DFT results

crystal & space group & system & functional & density of states within about 0.2 eV of the Fermi level [states/eV per atom] & mean Fermi velocity [10⁵ m/s] \\
\hline
LiPt$_{3}$ & Pm-3m, No. 221 & keeping the LiAu$_{3}$ lattice & DFT-LDA & 0.692 & 4.500 \\